Simulation summary

When Ba8Mn8O23 in Cm, monoclinic is calculated with r2SCAN+U (remark: with a gain too small to trust), the twist of the spin spiral is 109 ° per nm and the period of the spin spiral is 33 Å.